3C-SiC, Si-site Mn, uncharged, 3 unpaired e⁻
functional: r2SCAN
remark: rough, as its electronic state depends on the k-points
distance of the manganese atom from its nominal lattice position: 0.02 Å